[RPBE] P diffusion along the Ir(111)/Si-terminated 3C-SiC(111) coincidence interface, 4:3 heterointerface supercell, azimuthal angle 30°, misfit strain of 1.9% and 1.9% accommodated in SiC (remark: the same calculation in r2SCAN missed its lab check; an idealized interface): ΔE_sub of P relative to the most stable P state there = 0.00 eV, energy of the P_Ir–V_Ir pair relative to the most stable P state there = 0.85 eV, energy difference between the P interstitial or interstitialcy and the most stable state of P there = 1.53 eV